According to r2SCAN+U, Ti2B3O8 (space group C2, No. 5) has a mass per unit volume of 3.96 g/cc and a decomposition energy ΔEd (compound minus competing phases) of 57 meV atom⁻¹.
At the HSE06 level, MgCd(CN2)2 (space group R-3m) shows a magnetic moment per atom of 0.00 μB/atom.
According to r²SCAN, ordered GeSiI0.5Br0.5 (space group P2/m, No. 10) (remark: or more) has a maximum directional electron effective mass of 50 mₑ.
According to r²SCAN, BaYbFe6Pt2Sb24 (space group R-3, No. 148) has a shear modulus of elasticity of 66 GPa and a Young's modulus of 160 GPa.
According to r²SCAN, the (312) surface plane of TaNb6Al (space group I4/mmm, No. 139) has a specific surface energy of 2.48 J m-2.
At the r²SCAN level, HfBeB (space group P-6m2) shows a bulk elastic modulus of 188 GPa.
According to r²SCAN, Ca2Sn (space group Pnma) has a ΔHf of -0.77 eV per atom.
At the phonons at Γ and the response to a field (r2SCAN) level, TlAlO3 (space group Pnma, No. 62) (temperature: 300, bands: hse06, carriers: electrons, doping: 19) shows an ε_static as supplied to AMSET of 22.1 and an effective polar-optical-phonon (POP) energy of 59 meV.